r²SCAN gives SrMg2Pd2 (space group I4/mmm) a d$_{NN}$(Mg–Pd) of 2.70 Å and a d$_{NN}$(Sr–Pd) of 3.33 Å.